First-principles data

compound & space group & theory & remark & hole mass (harmonic mean over directions) [m_e] \\
\hline
orthorhombic HgMg$_3$S$_4$ & Cmmm & r2SCAN-L & doubtful & 0.515 \\